Calculated properties

a-SiO2 with a free-OH surface coverage of 1.4 groups/nm², etch step (*O)3Si(OH) + HF(g) + NH3(g) → (*O)2SiF(OH) + *OH + NH3(g) (HF breaking the Si-O back bond, with NH3 as the proton's relay), reacting Si initially has O nearest neighbors at 1.62, 1.63, 1.65 and 1.66 Å and loses its bond to the one at 1.66 Å, 1.45 nm² cell by RPBE//r²SCAN+rVV10 (remark: r2SCAN+rVV10 missed its lab check on barriers; a higher saddle may lie on the way; one patch of a glass that a learned potential made; one site of one small amorphous model; the saddle covers only a later part of the step; the saddle may be that of another motion; the surface is metastable, as it has a lower form) → energy barrier from the adsorbed reactants to the transition state 0.48 eV, barrier height relative to the separated reactants -0.30 eV